First-principles data

Task: estimate the PBEsol result for GeV2Te4 (I-4m2).
Answer: ΔEf -0.04 eV atom⁻¹